Calculated properties

crystal, space group, system, theory, result, observed
hexagonal HfNiSb, "P6_3mc, #186", -, r2SCAN, formation enthalpy -0.6 eV/atom, -
VSbO5, P21/c, (100) surface, "HSE06, with the vacuum from r2SCAN+rVV10", HSE06 ionization potential 10.04 eV; depth of the HSE06 conduction band minimum below the vacuum level 7.46 eV, -
rhombohedral Y6WO12, "R-3, #148", -, r2SCAN+rVV10, density ρ 5.94 g/cc; E_compound − E_competing phases -10 meV/atom; cohesion energy 7.29 eV/atom, Y6WO12 (Fm-3m): density = 6000 kg/m³
tetragonal Sc2Ga5Te2, "I4/mmm, #139", -, r2SCAN, density ρ 6.04 g/cc; E_compound − E_competing phases 95 meV/atom; cohesion energy 3.56 eV/atom; DOS at the Fermi level 0.35 per eV per atom, -